Calculated properties

We ran LAK on the point defect V_{Pb} (q = 0) (next to 3 S and 3 Se) in Pb3SSeTe (#156) (24-atom simulation cell, with respect to the elemental phases) (remark: doubtful: it includes the strain energy of another functional's geometry) and found that its ΔEf is 2.5 eV.
When the point defect V_{K} (q = 0) in K2Te (#225) (K-rich limit, 24-atom supercell) is calculated with PBE, the ΔEf is 2.6 eV.
When a neutral C-on-Si antisite (site 1 of 3) in SnSiC2 (P3m1) (36-atom cell, from the pure elements) is calculated with SevenNet-0 (machine-learned potential), the ΔEf is 5.3 eV.
When the point defect H_{i} (q = 0) in ordered Ge0.5Si2.5N4 (#6) (28-atom simulation cell, with respect to the elemental phases) is calculated with PBEsol, the ΔEf is 2.9 eV.
We ran PBE+D3(BJ) on the point defect V_{Se} (q = 0) (site 1 of 2) in ε-InSe (Se-rich limit, 32-atom supercell) and found that its ΔEf is 2.3 eV.
We ran PBEsol on the point defect V_{Sn} (q = 0) (site 3 of 3) in ordered Sn0.3Si0.7 (#8) (Sn-rich limit, 30-atom supercell) (remark: doubtful) and found that its ΔEf is 2.4 eV.
When the point defect H_{i} (q = 0) in ordered Ta0.5Nb0.5P (#8) (24-atom simulation cell, with respect to the elemental phases) is calculated with rSCAN (remark: doubtful: it includes the strain energy of another functional's geometry), the ΔEf is 0.0 eV.
When the point defect Cu_{i} (q = 0) in Nb2ScLaO8 (#82) (24-atom simulation cell, with respect to the elemental phases) is calculated with PBE, the ΔEf is 4.3 eV.
We ran r2SCAN on the point defect V_{Ga} (q = 0) (site 4 of 4) in ordered In0.2Ga0.8Sb (#8) (30-atom simulation cell, with respect to the elemental phases) (remark: doubtful: it includes the strain energy of another functional's geometry) and found that its ΔEf is 1.8 eV.
When the point defect Si_{Ge} (q = 0) in Ge2SiN4 (#122) (28-atom simulation cell, with respect to the elemental phases) is calculated with PET-OMat-S (machine-learned potential), the ΔEf is -2.3 eV.
When the point defect V_{Si} (q = 0) (next to 3 C) in ordered Si2.5Ge0.5C2 (#8) (30-atom simulation cell, with respect to the elemental phases) is calculated with LAK (remark: doubtful: it includes the strain energy of another functional's geometry), the ΔEf is 0.2 eV.
When a neutral S vacancy (site 1 of 3) in Cd5ZnS3Se3 (P3m1) (48-atom cell, from the pure elements) is calculated with PBEsol, the ΔEf is 2.7 eV.
We ran r2SCAN on the point defect V_{Ga} (q = 0) (site 2 of 2) in ordered In0.25Ga0.5Al0.25Sb (#160) (32-atom simulation cell, with respect to the elemental phases) (remark: doubtful) and found that its ΔEf is 2.4 eV.
When the point defect Mo_{Ta} (q = 0) in Mo2WTa (#225) (32-atom simulation cell, with respect to the elemental phases) is calculated with MACE-MPA-0 (machine-learned potential), the ΔEf is 0.4 eV.
We ran r2SCAN on the point defect V_{Cd} (q = 0) in cubic spinel SnCd2O4 (28-atom simulation cell, with respect to the elemental phases) and found that its ΔEf is 5.9 eV.
When the point defect V_{C} (q = 0) (next to 3 Hf and 2 Ta) in HfTaC2 (#187) (32-atom simulation cell, with respect to the elemental phases) is calculated with PET-MAD-S 1.6 (machine-learned potential), the ΔEf is 2.3 eV.